Compound; Symmetry; System; Theory; Result
Ta3Ag2; I4/mmm; on the lattice of Ta3Cu2; DFT (PBEsol); near-Fermi-level density of states (DOS, window half-width ≈ 0.2 eV) 0.525 states/eV per atom
Ba2HfNbO6; Fm-3m, cubic; +1% biaxial strain in the (111) plane; DFT (r2SCAN); V/N 14 Å³/atom
TiSiC2; R3m, rhombohedral; R3m order with 50% unlike pairs; PET-OMAD-S (machine-learned potential); V/N 12 Å³/atom
Fe3PtNi2; P3m1, trigonal; on the lattice of Ru3PtNi2; DFT (r2SCAN); calculated bandgap energy 0.0 eV